Simulation summary

Compound	Symmetry	Case	Method	Remark	Result
wurtzite ZnO	-	diffusion of the Ga_Zn-V_Zn complex, path: the lowest for long-range travel within one plane, charge -1	PBEsol	not checked against measurements	activation barrier for hopping 1.38 eV
vacant N site near the boundary between Al2O3 and GaN(0001)	-	in GaN, 3.5 Å from interface 2 (GaN (000-1), N face, against Al2O3), 4 Ga neighbours	HSE06	one site in one model; a metastable level; not converged with the cell's size; this method missed its lab check; includes rebonding	trap energy E_T − E_v in GaN band-edge reference, vertical transition +3 → +2 1.90 eV; E(q = +2, geometry of q = +3) − E(q = +2, relaxed geometry) 1.17 eV; trap energy E_T − E_v in GaN band-edge reference, vertical transition +2 → +3 -0.26 eV; E(q = +3, geometry of q = +2) − E(q = +3, relaxed geometry) 0.99 eV; configuration-coordinate difference ΔQ between the +3 and +2 charge states 6.2 amu^½ Å
SiF3-F (solvent: water)	-	pre-attack state, target bond denoted by the dash	ωB97M-V/SMD//B3LYP-D4	-	Wiberg bond index (WBI) for the Si-F bond to the departing group 0.68; IAO charge on the central Si atom 2.23 e; net atomic charge of the leaving F from IAO population analysis -0.56 e; energy of the highest occupied molecular orbital -15.224 eV; lowest virtual orbital energy ε_L (possibly a diffuse state) 0.583 eV
TiO2 with an amorphous structure	-	one Ne atom, at the bottleneck of one simulation cell, within a ring of 4 Ti and 4 O, centered 0.99 Å from the nearest atom of the unperturbed glass, shortest contact Ne···O 2.19 Å	rev-vdW-DF2 on r2SCAN+rVV10 geometries	not checked against measurements; a learned potential made the glass; bonds of the glass change	energy barrier for permeation from the gas phase to the highest saddle point on the most favourable path through the glass 2.46 eV; activation energy for diffusion, from the most stable site to the top of the easiest path through the glass 2.15 eV
TaC	Fm-3m	Li migration by the interstitial mechanism	r2SCAN	-	Bader charge on Li at the saddle point 0.76 e; μ(Li) at the transition state 0.0 μ_B; saddle-point relaxation volume 10.9 Å3; minimum Li-C distance at the transition state 1.74 angstrom; minimum Li-Ta distance at the transition state 2.02 angstrom
the gas-phase dissociative electron attachment e⁻ + GeH(NH2)2 → GeH(NH2)⁻ + NH2	-	-	B2GP-PLYP-D3(BJ)//ωB97X-D3(BJ)	not checked against measurements	thermochemical threshold E_th(0 K) 1.75 eV
amorphous Ga2O3	-	O atom (bonded to 3 Ga; 2.16 Å from the defect) at interstitial H (charge +1; as a hydroxyl; nearest metals Ga at 2.3 Å, Ga at 2.6 Å, Ga at 2.7 Å, Ga at 2.8 Å and Ga at 2.9 Å)	r2SCAN	such values missed their lab check; a learned potential made the glass; includes a lasting rearrangement of the glass	¹⁷O NMR quadrupolar coupling parameter C_Q 5.14 MHz; electric field gradient asymmetry parameter 0.07
gas-phase reaction Si(NEt2)4 + H2S → Si(NEt2)3(SH) + HNEt2	-	-	r2SCAN-D4//PBE0-D3(BJ)	not checked against measurements	reaction enthalpy at 298 K -8.8 kJ mol⁻¹
gaseous RuCpH	-	name: (cyclopentadienyl)hydridoruthenium	PBE0-D3(BJ)//ωB97X-D3(BJ)	not checked against measurements	first vertical ionization energy 7.30 eV; IE_ad 7.04 eV; VEA 0.40 eV
PtAl2	Fm-3m	(331) surface, outer planes as cut: Al/Pt/Al/Al at depths of 0.0/0.3/0.7/1.4 Å	optB88-vdW//rev-vdW-DF2	not checked against measurements	surface energy per unit area 1.4 J/m^2
dried a-SiO2 with strained, exposed Si atoms and 1.4 free OH groups per nm²	-	surface O atom (bonded to 2 Si, and to Mo of the adsorbate; 0.8 Å below the adsorbate-free surface's top heavy atom; one of 2 alike) beside reacted Mo(NMe2)4 (split into C6H18MoN3 (on O) and C2H6N (on Si)), surface coverage 0.69 nm⁻²	r2SCAN ΔSCF on r2SCAN+rVV10 geometries	its lab check passed, but had no case like this; one small patch, and a learned potential made the glass; the surface is metastable, as it has a lower form; other products may be lower; less sure, as electrons probably drifted into a level that the hole pulls down	O 1s binding energy (referenced to the vacuum level of the adsorbate-free surface, calibrated to one measured line) 537.75 eV; O 1s relative binding energy (substrate line set to zero) -0.42 eV; final-state (screening) contribution to the O 1s binding energy shift from the substrate line -0.77 eV
AlSb	F-43m	C at the Al position, charge state +1, free-carrier scattering neglected, defect concentration 1 × 10²⁰ cm⁻³	PBEsol (partly with r2SCAN force constants) + T-matrix and Boltzmann transport	the same calculation in r2SCAN missed its lab check on dopants that give free carriers; the defect's scattering is probably a little low	average rate of phonon scattering by defects at 0.5 THz 0.027 ns⁻¹; average rate of phonon scattering by defects at 1 THz 0.88 ns⁻¹; average rate of phonon scattering by defects at 1.5 THz 27 ns⁻¹; average rate of phonon scattering by defects at 2 THz 93 ns⁻¹; average rate of phonon scattering by defects at 3 THz 79 ns⁻¹